{"formula": "La3CrAlS7", "sg": "P6_3", "xc": "PBEsol+DMFT", "largest long-lived d-shell local moment in the paramagnetic state [μ_B]": 3.848, "max. d-shell μ_inst [μ_B]": 3.980}
{"formula": "YMoN3", "sg": "Pmc2_1", "case": "(010) surface, d_slab = 11.8 Å", "xc": "LDA", "electron affinity [eV]": 4.16}
{"formula": "SrV2O6", "sg": "C2/m", "case": "(010) surface, d_slab = 5.4 Å", "xc": "r2SCAN+D3(BJ)", "ionization energy [eV]": 6.86}
{"formula": "SnAs", "case": "(110) thin film, t ≈ 12 Å, outermost Sn atoms replaced with Ge", "xc": "WC", "theoretical band gap Eg [eV]": 0.00}
{"formula": "Sn4SeS3Te4", "sg": "Cm", "xc": "rVV10", "formation energy per atom [eV/atom]": -0.27}
{"formula": "In2BiSe4", "sg": "Imma", "xc": "r²SCAN", "unit-cell edge length a [Å]": 8.270, "b-axis lattice constant [Å]": 8.453, "cell length c [Å]": 11.86}
{"formula": "L10 VIr", "sg": "P4/mmm", "case": "Al atom occupying an Ir lattice site (Al_Ir), 1/16 substitution", "xc": "r²SCAN", "unit-cell edge length a [Å]": 2.732, "cell length c [Å]": 3.665, "average nearest-neighbor distance at the 12-coordinate dopant site [Å]": 2.736, "volume change per atom [%]": 0.241}
{"formula": "Al3B2P3As2", "sg": "R3m", "case": "neutral Al-site vacancy (V_Al) (next to 4 P), 70-atom host supercell", "xc": "LDA", "remark": "doubtful", "net spin magnetisation per cell [μ_B]": 0.498, "highest spin moment of any atom [μ_B]": 0.098}
{"formula": "CoGeTe", "sg": "Pbca", "case": "neutral Te on the Ge site (Te_Ge), supercell size: 24 atoms, reference: pure elements", "xc": "AM05", "remark": "doubtful: it includes the strain energy of another functional's geometry", "formation energy [eV]": 0.85}
{"formula": "CaPbO3", "sg": "Pnma", "case": "(100) surface, 8.9 Å film", "xc": "r2SCAN+rVV10", "ionization energy [eV]": 6.44}
{"formula": "RbCl2F", "sg": "Cm", "case": "S atom occupying a F lattice site (S_F), 1/9 substitution", "xc": "vdW-DF-C09", "net spin magnetisation per cell [μ_B]": 1, "highest spin moment of any atom [μ_B]": 0.547}
{"formula": "La5YO9", "sg": "P31m", "xc": "vdW-DF3-opt2", "theoretical maximum gap around the Fermi energy [eV]": 3.857, "theoretical E_gap (HOMO-LUMO) [eV]": 3.857}
{"formula": "NiAs-type AlP", "sg": "P6_3/mmc", "case": "(10-10) surface, d_slab = 12.4 Å", "lab value": "bulk AlP (phase not stated): band gap 2.5 eV (indirect, at low temperature)", "xc": "LDA", "theoretical band gap Eg [eV]": 0.00}
{"formula": "Pd2InSb", "sg": "P-6m2", "case": "Ga atom occupying a Sb lattice site (Ga_Sb), 1/8 substitution", "xc": "TPSS", "electronic DOS in a window of about ±0.4 eV centered on the Fermi energy [states/eV per atom]": 0.473}
{"formula": "Hf2CoRh", "sg": "P4/mmm", "xc": "PBEsol", "remark": "doubtful: the cells may be in different spin or electronic states, so their differences needn't come from the stated change", "electronic DOS in a window of about ±0.4 eV centered on the Fermi energy [states/eV per atom]": 0.939}
{"formula": "SrMgSn", "sg": "Pnma", "case": "(001) surface, d_slab = 8.7 Å", "xc": "TM", "theoretical band gap Eg [eV]": 0.22}
{"formula": "CuV2F12", "sg": "P-1", "xc": "rVV10", "theoretical band gap Eg [eV]": 0.74}
{"formula": "In6PSb5", "sg": "C2/m", "case": "(110) surface, d_slab = 7.9 Å", "xc": "SG4", "remark": "doubtful: it includes the strain energy of another functional's geometry", "surface energy [J m-2]": 0.33}
{"formula": "W6PCl17", "sg": "Imm2", "case": "neutral W-site vacancy (V_W) (8-fold site), supercell size: 24 atoms, reference: pure elements", "xc": "rVV10", "formation energy [eV]": 2.00}
{"formula": "La2NiAgZn", "sg": "P2_1/m", "case": "Li atom occupying an Ag lattice site (Li_Ag), 12.5% Li doping", "xc": "r2SCAN+rVV10", "electronic DOS in a window of about ±0.4 eV centered on the Fermi energy [states/eV per atom]": 0.728}
{"formula": "Be2H3BO5", "sg": "P1", "xc": "rVV10", "average volume per atom [Å³/atom]": 8.3}
{"formula": "MgGa2Te4", "sg": "I-42m", "case": "(101) surface, 16.1 Å film", "xc": "HSE06", "average nearest-neighbor distance [Å]": 2.618, "film thickness t from the outermost nuclear positions [Å]": 15.14, "minimum nearest-neighbour distance [Å]": 2.493}
{"formula": "NbAsO5", "sg": "P4/n", "xc": "HSE06", "theoretical maximum gap around the Fermi energy [eV]": 4.839, "theoretical E_gap (HOMO-LUMO) [eV]": 4.839}
{"formula": "BaSr2Fe2PbO9", "sg": "P-3m1", "xc": "HSE06", "magnetization M [μB/atom]": 0.53}